Computed values

| Formula | System | Method | Remark | Result |
|---|---|---|---|---|
| gas-phase reaction Ti(tBu)Cl3 → TiCl3 + tBu | - | a collision-limit estimate on r²SCAN-D4//PBE0-D3(BJ) | not checked against measurements | log10 of an upper bound on the high-pressure rate constant in s⁻¹ (200 °C) -1.3; log10 of an upper bound on the high-pressure rate constant in s⁻¹ (300 °C) 2.3; log10 of an upper bound on the high-pressure rate constant in s⁻¹ (400 °C) 4.9 |
| clean NiAl(110) | Cl atom (bonded to P; one of 3 alike) of intact adsorbed PCl3, surface coverage 1.08 nm⁻² | r²SCAN ΔSCF on r²SCAN+rVV10 geometries | its lab check passed, but had no case like this; at best metastable, as a reacted form is lower | core-level Cl 2p3/2 binding energy (from the Fermi level, calibrated to one measured line) 199.11 eV |